At the r²SCAN level, Na2OsCl3Br3 [Fmm2] shows a net magnetization of 0.22 μB/atom.
According to GGA-PBEsol, TlCe₃ [Pm-3m, No. 221] (+2% biaxial strain in the (001) plane) has a net magnetization of 0.61 μB/atom.